Calculated properties

AmCm(PO4)2 [I-4m2]; r2SCAN meta-GGA; hole mass (in the ab plane): 13 m_e; hole mass (along c): 20 m_e
monoclinic K5PaS5 [C2/m]; r2SCAN+rVV10; hole mass (along b): 3.2 m_e; hole mass (at 5° from the normal to the ab plane): 8.5 m_e; hole mass (at 5° from a): 17 m_e
K3Li3MgBr8 [R-3m]; r2SCAN+rVV10; hole mass (in the ab plane): 2.1 m_e; hole mass (along c): 7.9 m_e
tetragonal Cs2MnI2Br4 [I4/mmm]; r2SCAN+U+rVV10; hole mass (in the ab plane): 1.4 m_e; hole mass (along c): 0.63 m_e